Calculated properties

| Formula | Space group | System | Method | D(E) averaged from about 0.4 eV below to about 0.4 eV above EF [states/eV per atom] |
|---|---|---|---|---|
| hexagonal Sc2SbBi | P6_3/mmc | P_Sb center, with 12.5% phosphorus | optB86b-vdW | 0.310 |